{"compound": "Hf4C2SbS", "space_group": "P-6m2", "method": "r2SCAN", "remark": "metallic, and in good metals electrons carry most of the heat", "K/G": 1.87, "longitudinal elastic wave velocity (vl) [km/s]": 4.98, "shear sound velocity [km/s]": 2.79, "mean sound speed [km/s]": 3.10, "Debye temperature θD [K]": 366, "minimum lattice thermal conductivity [W/mK]": 0.92}
{"compound": "CaNi3ZnC", "space_group": "P6/mmm", "method": "r2SCAN", "remark": "metallic, and in good metals electrons carry most of the heat", "K/G": 2.18, "longitudinal elastic wave velocity (vl) [km/s]": 5.84, "shear sound velocity [km/s]": 3.12, "mean sound speed [km/s]": 3.48, "Debye temperature θD [K]": 446, "minimum lattice thermal conductivity [W/mK]": 1.2}
{"compound": "CaVMoO6", "space_group": "Cc", "method": "r2SCAN+U", "K/G": 2.12, "longitudinal elastic wave velocity (vl) [km/s]": 6.39, "shear sound velocity [km/s]": 3.44, "mean sound speed [km/s]": 3.84, "Debye temperature θD [K]": 492, "minimum lattice thermal conductivity [W/mK]": 1.4}
{"compound": "CaSnAs", "space_group": "P4/nmm", "method": "r2SCAN+rVV10", "remark": "metallic, and in good metals electrons carry most of the heat", "K/G": 1.70, "longitudinal elastic wave velocity (vl) [km/s]": 4.24, "shear sound velocity [km/s]": 2.44, "mean sound speed [km/s]": 2.71, "Debye temperature θD [K]": 270, "minimum lattice thermal conductivity [W/mK]": 0.57}
{"compound": "Sr2RhTaO6", "space_group": "Fm-3m", "method": "r2SCAN", "K/G": 1.93, "longitudinal elastic wave velocity (vl) [km/s]": 6.60, "shear sound velocity [km/s]": 3.65, "mean sound speed [km/s]": 4.07, "Debye temperature θD [K]": 521, "minimum lattice thermal conductivity [W/mK]": 1.4}
{"compound": "Ti2FeIr9", "space_group": "P4/mmm", "method": "r2SCAN", "remark": "metallic, and in good metals electrons carry most of the heat", "K/G": 1.79, "longitudinal elastic wave velocity (vl) [km/s]": 5.47, "shear sound velocity [km/s]": 3.09, "mean sound speed [km/s]": 3.44, "Debye temperature θD [K]": 424, "minimum lattice thermal conductivity [W/mK]": 1.1}
{"compound": "Ca2IrCuAl", "space_group": "Imm2", "method": "r2SCAN", "remark": "metallic, and in good metals electrons carry most of the heat", "K/G": 2.09, "longitudinal elastic wave velocity (vl) [km/s]": 4.52, "shear sound velocity [km/s]": 2.44, "mean sound speed [km/s]": 2.72, "Debye temperature θD [K]": 295, "minimum lattice thermal conductivity [W/mK]": 0.69}
{"compound": "Mg2Pd9Ag", "space_group": "P4/mmm", "method": "r2SCAN", "remark": "metallic, and in good metals electrons carry most of the heat", "K/G": 3.42, "longitudinal elastic wave velocity (vl) [km/s]": 4.53, "shear sound velocity [km/s]": 2.08, "mean sound speed [km/s]": 2.34, "Debye temperature θD [K]": 281, "minimum lattice thermal conductivity [W/mK]": 0.79}